Simulation summary

DFT-PBEsol run on SnRhIrLaP [P4/nmm] (remark: without LO-TO splitting) finished: highest optical phonon frequency at Γ = 449 cm-1
DFT-PBEsol run on Cs2PbBrI3 [Immm] (remark: without LO-TO splitting) finished: highest optical phonon frequency at Γ = 107 cm-1